When monoclinic cobalt platinum selenide (CoPtSe4) (P2/m) (uniaxially strained by +3% along [010], zero transverse strain) is calculated with rVV10, the density of states within about 0.2 eV of the Fermi level is 0.378 states/eV per atom, the energy relative to the unstrained cell is 8.262 meV/atom and the uniaxial stress, positive in tension is 4.275 GPa.
When rhombohedral Sn2BiSbS5 (R3m) is calculated with DFT (LDA), the density of states within about 0.2 eV of the Fermi level is 0.132 states/eV per atom.
We ran HSE03 on In2Al2N3As (Pmm2) and found that its density of states within about 0.2 eV of the Fermi level is 0.098 states/eV per atom.
We ran mBEEF on cubic Pd-In compound Pd3In (Pm-3m) (-1% strain applied along the [001] axis) and found that its density of states within about 0.2 eV of the Fermi level is 0.779 states/eV per atom, its mean Fermi velocity is 3.716 10⁵ m/s, its energy relative to the unstrained cell is -0.299 meV/atom and its uniaxial stress, positive in tension is -0.386 GPa.
Measurements on unstrained TiN (Fm-3m) find a plasma energy of 7 eV. When titanium nitride (TiN) (+0.5% (001) biaxial strain) is calculated with DFT (LDA), the density of states within about 0.2 eV of the Fermi level is 0.397 states/eV per atom, the mean Fermi velocity is 7.339 10⁵ m/s, the Drude plasma energy (mean over directions) is 7.938 eV, the Drude plasma energy (in the basal plane) is 7.910 eV, the Drude plasma energy (along c) is 7.993 eV and the resistivity times mean free path, ρλ (mean over directions) is 5.921 10⁻¹⁶ Ω m².
We ran r2SCAN+SOC on cubic Ti-Rh compound TiRh7 (Fm-3m) ((001) biaxial strain, ε∥ = +3%, ε⊥ = 0) and found that its density of states within about 0.2 eV of the Fermi level is 0.954 states/eV per atom, its energy relative to the unstrained cell is 42.79 meV/atom and its mean in-plane stress, positive in tension is 15.32 GPa.
When monoclinic Ge3Si3C2 (Cm) is calculated with r2SCAN+SOC, the density of states within about 0.2 eV of the Fermi level is 0.070 states/eV per atom.
When tetragonal SnGe4C (I-4m2) (external pressure of 2 GPa) is calculated with SOGGA, the density of states within about 0.2 eV of the Fermi level is 0.252 states/eV per atom.